Computed values

Within HSE06, Si2(CN2)N2 (Aea2) is found to have an enthalpy of formation of -0.7 eV per atom.

Within r²SCAN, for the best-conducting or the mean polarisation, scandium disilicide (ScSi₂) (Cmmm) (remark: above a zero of ε1 at 1.25 eV that is too damped to count) is found to have an energy of the first plasmon for the polarisation of highest conductivity or averaged over polarisations of 17.18 eV.